Simulation summary

When C3O2S2F4 (P21/c) is calculated with r2SCAN+rVV10, the E_f is -1.12 eV atom⁻¹. We ran r2SCAN+U+rVV10 on MnNbOF5·4H2O (P21) and found that its D_calc is 2.77 g/cm3 and its E_compound − E_competing phases is -5 meV per atom. In the lab, MnNbOF5(H2O)4 (orthorhombic) shows a density of 2.76 g/cm³ (powder, pycnometry).